When the gas-phase ligand-exchange reaction BHBr₂ + SiH₄ → BH₂Br + SiH₃Br is calculated with CCSD(T)//ωB97X-D3(BJ) (remark: not checked against measurements; its basis overbinds saddles with such heavy atoms, so the barrier is probably too low), the activation enthalpy at 298 K relative to the separated reactants on the singlet surface is 75.7 kJ mol⁻¹. When the band of the torsion of CH3 bonded to N (the lower in wavenumber of 2 such; 4 modes per cell) at the reacting site after the step Hf(NMe2)4 → Hf(NMe2)3* + NMe2* on clean Ru(0001) surface (1.0 nm² per periodic cell) is calculated with rev-vdW-DF2 (remark: not checked against measurements; the product may have lower forms), the infrared band strength per cell for out-of-plane polarisation is 0.4 km/mol. When C on Zn's site in MgZn3Se4 in P-43m (an ordered alloy) is calculated with DD-RSH-CAM (remark: a further charge may be stable), the most positive stable charge is 2 e and the lowest value of q among the stable charge states is -3 e. We ran RPBE//r2SCAN+rVV10 on the reaction LaCl3(CO)2* + 3 H* (on O) → La vacancy holding 3 H + LaCl3(CO)2(g) at a top La atom (originally bonded to 6 O) on clean h-La₂O₃(0001) (1.20 nm² slab cell) (remark: not checked against measurements; a state may be metastable; the last uptake includes an O atom's return to its site) and found that its energy to desorb the etch product is 1.23 eV. We ran r2SCAN+rVV10 on rescaled r2SCAN geometries on C bound to the Hf vacancy in hexagonal hafnium diboride in #191 (remark: not checked against measurements) and found that its log10 of the vacancy-to-host-atom ratio at which half of the carbon is trapped at 100 °C is -19.7, its log10 of the vacancy-to-host-atom ratio at which half of the carbon is trapped at 400 °C is -11.6 and its log10 of the vacancy-to-host-atom ratio at which half of the carbon is trapped at 800 °C is -7.9. When the band of the rock of CH3 bonded to Si (mixed with the antisymmetric Si-C stretch of CH3 bonded to Si; the 2nd highest in wavenumber of 3 such; 2 modes per cell) at the reacting site after the step N-H* + SiMe3(NMe2) → N-SiMe3* + HNMe2 on aminated monoclinic HfO2(001), with 3.8 bridging NH2 and 3.8 bridging OH per nm² (1.1 nm² cell) is calculated with rev-vdW-DF2 (remark: such values missed their lab check in r2SCAN+rVV10; the product may have lower forms), the intensity-weighted mean harmonic frequency is 736 1/cm. When the gas-phase dissociative ionization e⁻ + NbF5(PMe3) → NbF5 + PMe3⁺ + 2 e⁻ is calculated with r2SCAN-D4//ωB97X-D3(BJ) (remark: not checked against measurements), the thermochemical threshold E_th(0 K) is 8.66 eV. When Zn at the coincidence interface of Mo(110) with N-terminated TiN(111) (most stable site, one solute atom per 0.98 nm², matched at 14:13 surface cells, rotated by 0.8°, TiN strained by 0.2% and -2.7%) is calculated with r2SCAN (remark: an idealized interface, with no sites tried inside the TiN), the shortest Zn–Mo interatomic distance involving the solute is 2.68 Å, the Q_Bader(Zn solute) is -0.20 e and the Voronoi atomic volume of segregated Zn is 16.3 Å³. When the gas-phase dissociative ionization e⁻ + GaF3(NCMe) → GaF3⁺ + MeCN + 2 e⁻ (NCMe: acetonitrile) is calculated with CCSD(T)//ωB97X-D3(BJ) (remark: not checked against measurements), the thermochemical threshold E_th(0 K) is 15.38 eV. We ran LDA on an α-In₂Se₃-type monolayer of Al₂SSe₂ (Se-Al-S-Al-Se from the bottom) (in a form with sixfold metals and the middle anion off-centre, on the polar form's lattice) (remark: not checked against measurements) and found that its energy relative to the polar phase is 122.72 meV per 5-atom cell. We ran HSE06 on r2SCAN+rVV10 geometries on 2H-MoS2 (P63/mmc) with Se on 2.08% of the S sites (7.7×10²⁰ cm⁻³) (bulk layered crystal, periodic array of neutral dopants, at the undoped r2SCAN+rVV10 lattice, no spin-orbit coupling) (remark: not checked against measurements) and found that its free carriers per dopant in the host bands is 0.00, its calculated E_g (undoped host) is 1.489 eV and its energy separation of filled and empty bands in the doped crystal at the calculated k-points is 1.474 eV. We ran optB88-vdW//rev-vdW-DF2 on the reaction Hf(CH3)2Cp2(g) + 2 SiH2I2(g) → HfSi(s) + 2 CpH(g) + SiI4(g) + 1/2 C2H4(g) + H2(g) + CH4(g) (remark: this method missed its lab check, putting depositions too far uphill) and found that its reaction energy from total electronic energies is 0.69 eV, its Gibbs free energy change at 200 °C for gaseous reactants and products each at 1 bar is -0.70 eV, its Gibbs free energy change at 300 °C for gaseous reactants and products each at 1 bar is -0.99 eV and its Gibbs free energy change at 400 °C for gaseous reactants and products each at 1 bar is -1.28 eV. We ran DD-PBE0 on HSE06 geometries on the N-H pair (N(O)–Hᵢ) in magnesium oxide (charge +1, spin 1/2, about Cs symmetry, nucleus: N with 1 H at 1.02 Å and 6 Mg at 2.17 to 2.30 Å, part of the defect and with the most spin) and found that its ¹⁴N isotropic hyperfine coupling constant is 20.1 MHz, its ¹⁴N dipolar HFCC A_dip (A∥ = A_iso + 2A_dip) is 37.4 MHz, its ¹⁴N nuclear quadrupole coupling constant is -5.73 MHz and its N↑ − N↓ in the atom's Voronoi cell is 0.727 electrons. When an In atom (bonded to 3 C, and to Co of the surface) of intact adsorbed InMe3 on bare CoSi2(111), ending in a Si-Co-Si trilayer (coverage 0.91 per nm²) is calculated with r2SCAN ΔSCF on r2SCAN+rVV10 geometries (remark: not checked against measurements; at best metastable, as a reacted form is lower), the work-function-corrected In 3d5/2 core-level shift relative to In bonded to 3 C in gaseous InMe3 (adsorbate-free surface Φ added) is -2.83 eV, the initial-state part of the In 3d5/2 shift (relative to In bonded to 3 C in gaseous InMe3, after adding the adsorbate-free surface's work function) is -0.11 eV and the final-state (screening) part of the In 3d5/2 shift (relative to In bonded to 3 C in gaseous InMe3, after adding the adsorbate-free surface's work function) is -2.72 eV. When the reactant complex of the gas-phase ligand exchange Al(CH3CH(CH3)O)(CH3)2 + Ga(CH3)3 → Al(CH3)3 + Ga(CH3CH(CH3)O)(CH3)2 (singlet) is calculated with ωB97X-D3(BJ), the entropy relative to the separated reactants at 298 K and 1 bar is -215.6 J/(mol K), the r_Al–Ga (extra reactant–reactant bond) is 2.56 Å, the MBO(Al–Ga) for the additional bond between reactants 1 and 2 is 0.24, the r_C–Ga (extra reactant–reactant bond) is 2.18 Å, the MBO(C–Ga) for the additional bond between reactants 1 and 2 is 0.54 and the overall charge on the first reactant's atoms by Hirshfeld (stockholder) partitioning is -0.04 e. When the tungsten adatom defect on an unsupported 2H-WS₂ monolayer with 4% in-plane biaxial tensile strain is calculated with rev-vdW-DF2 (remark: the adatom has sunk in, nearly as a split interstitial; the same atoms are lower as another defect; such values missed their lab check), the (1+/0) CTL above the VBM is -0.14 eV, the (1+/0) CTL below the CBM is 1.15 eV, the Fermi-level position of the +1/0 charge-state transition, with the vacuum level as zero is -5.88 eV, the (0/1-) CTL above the VBM is 1.22 eV, the (0/1-) CTL below the CBM is -0.21 eV and the Fermi-level position of the 0/-1 charge-state transition, with the vacuum level as zero is -4.52 eV.